Computed values

crystal	space group	functional	remark	energy of mixing from ZnSe and ZnO in the F-43m structure [meV/atom]
Zn4Se3O	P-43m, no. 215	rSCAN	doubtful: it includes the strain energy of another functional's geometry	120.5